DFT results

crystal & theory & remark & result \\
\hline
melt-quenched amorphous ZnO–SnO₂–Ga₂O₃ (57 mol% ZnO, 31.3 mol% SnO₂, 11.7 mol% Ga₂O₃) & r2SCAN+rVV10 & a learned potential made the glass; this method failed its lab check; its conductivities tend to be low & Allen-Feldman thermal conductivity at 600 K 0.921 W/mK \\
melt-quenched amorphous SiO₂–Al₂O₃–ZrO₂ (69.4 mol% SiO₂, 17.6 mol% Al₂O₃, 12.9 mol% ZrO₂) & r2SCAN+rVV10 & a learned potential made the glass; the cells have voids & electronic dielectric constant 2.49; ε_s 5.99 \\